Computed values

Within B3LYP-D4/C-PCM, the second intermediate in the aqueous oxidation of the Ge-Ge bond of Ge(OH)3-GeH3 (a cluster model of germanium) by peracetic acid with HF (3 further explicit waters, etchant at 1 mol/L, its parts already together, multistep oxidation; at this point: adduct) is found to have a Ge–Ge(leaving group) distance of 2.437 Å, a germanium–fluorine distance in the new bond of 1.789 Å and an angle between the newly formed bond and the leaving-group bond of 121 degrees.
the second transition state in the aqueous cleavage of the Ge-Ge bond of GeH2(OH)-GeH3 (a cluster model of germanium) by OH⁻ with N(CH3)4⁺ (3 further explicit waters, etchant at 1 mol/L, its parts already together, associative path; at this point: Ge-Ge breaks) was studied in B3LYP-D4/C-PCM, where its Ge–Ge(leaving group) distance equals 3.276 Å and its absolute value of the imaginary frequency equals 56 cm⁻¹.